Calculated properties

Q: What does r2SCAN give for tetragonal barium thorate (BaThO3) (No. 127)?
A: The magnetic moment per atom is 0.00 μB/atom.

Task: estimate the r2SCAN result for orthorhombic AgGaSiSe4 (No. 17).
Answer: magnetic moment per atom 0.00 μB/atom

Task: estimate the r2SCAN+rVV10 result for antiperovskite Ce3AlN (No. 221).
Answer: magnetic moment per atom 0.50 μB/atom

Q: What does r2SCAN+rVV10 give for tetragonal rubidium tetrafluorobromate (RbBrF4) (No. 140)?
A: The magnetic moment per atom is 0.00 μB/atom.

Q: What does r2SCAN give for SrCa3Pt (I4mm)?
A: The magnetic moment per atom is 0.00 μB/atom.

Q: What does r2SCANh give for K2ThAs2O6 (R-3m)?
A: The magnetic moment per atom is 0.00 μB/atom.

Task: estimate the r2SCAN result for orthorhombic CaAgSb (No. 62).
Answer: magnetic moment per atom 0.00 μB/atom

Q: What does r2SCAN give for HfZr2N3 (Immm)?
A: The magnetic moment per atom is 0.00 μB/atom.

Task: estimate the r2SCAN result for orthorhombic Be2PN3 (No. 44).
Answer: magnetic moment per atom 0.00 μB/atom

Task: estimate the r2SCAN result for monoclinic C9H (No. 12) (remark: the magnetic order is undecided).
Answer: magnetic moment per atom 0.01 μB/atom

Q: What does r2SCAN+rVV10 give for monoclinic La2Ni2I (No. 11)?
A: The magnetic moment per atom is 0.00 μB/atom.

Q: What does r2SCAN+U give for inverse trirutile Cr2WO6 (P42/mnm)?
A: The magnetic moment per atom is 0.00 μB/atom.

Task: estimate the r2SCAN result for GaAsO3 (P63mc).
Answer: magnetic moment per atom 0.00 μB/atom

Q: What does r2SCAN+rVV10 give for orthorhombic RbSnF3 (No. 62)?
A: The magnetic moment per atom is 0.00 μB/atom.

Task: estimate the r2SCAN+rVV10 result for hexagonal Pd2SbTe (No. 187).
Answer: magnetic moment per atom 0.00 μB/atom

Task: estimate the r2SCAN+rVV10 result for rhombohedral LiSmSe2 (No. 166) (remark: 4f moments left out).
Answer: magnetic moment per atom 0.00 μB/atom

Q: What does HSE06 give for tetragonal zinc cyanamide (ZnCN2) (No. 122)?
A: The magnetic moment per atom is 0.00 μB/atom.

Task: estimate the r2SCAN result for orthorhombic RbCd2 (No. 74).
Answer: magnetic moment per atom 0.00 μB/atom

Task: estimate the r2SCAN result for trigonal IrPtB (No. 164).
Answer: magnetic moment per atom 0.00 μB/atom

Q: What does r2SCAN give for YFeSi2 (Cmcm)?
A: The magnetic moment per atom is 0.00 μB/atom.

Task: estimate the r2SCAN result for LaI2 (I4/mmm).
Answer: magnetic moment per atom 0.00 μB/atom

Q: What does r2SCAN+rVV10 give for rhombohedral Ba2BN2Cl (No. 166)?
A: The magnetic moment per atom is 0.00 μB/atom.

Task: estimate the r2SCAN+rVV10 result for orthorhombic TlC2O2 (No. 69).
Answer: magnetic moment per atom 0.00 μB/atom

Q: What does r2SCAN give for trigonal Mg4In3N (No. 164)?
A: The magnetic moment per atom is 0.00 μB/atom.

Q: What does r2SCAN give for rhombohedral silver indium selenide (AgInSe2) (No. 166)?
A: The magnetic moment per atom is 0.00 μB/atom.

Task: estimate the PBEsol result for cubic LiAg6In (No. 225).
Answer: magnetic moment per atom 0.00 μB/atom

Q: What does r2SCAN+rVV10 give for KNaSeS2 (Cmc21)?
A: The magnetic moment per atom is 0.00 μB/atom.

Task: estimate the r2SCAN result for hexagonal Dy3WO6(BO3) (No. 173) (remark: 4f moments left out).
Answer: magnetic moment per atom 0.00 μB/atom

Task: estimate the r2SCAN result for cubic B3AsS6 (No. 205).
Answer: magnetic moment per atom 0.00 μB/atom

Task: estimate the optB86b-vdW result for 2H-molybdenum ditelluride (No. 194).
Answer: magnetic moment per atom 0.00 μB/atom

Task: estimate the r2SCAN result for triclinic phosphorus oxynitride (PON) (No. 1).
Answer: magnetic moment per atom 0.00 μB/atom

Task: estimate the r2SCAN result for cubic NaTiNi2 (No. 225).
Answer: magnetic moment per atom 0.00 μB/atom